DFT results

With DFT-PBEsol, we obtain for the (11-20) surface of hexagonal MgIn2As2 in P6_3/mmc, No. 194 (t_film = 8.1 Å) a computed band gap of 0.0 eV.

Calculations on a slab cut parallel to the (001) plane of SrNi2In2 (about 10 Å thick, orientation given in the ordered crystal's axes, with thallium in place of the outermost indium) with HISS+SOC yield a computed band gap of 0.0 eV.